DFT results

rubidium lanthanum protactinium telluride Rb2LaPaTe4 in P2/m by HSE06 => calculated band gap 0.0 eV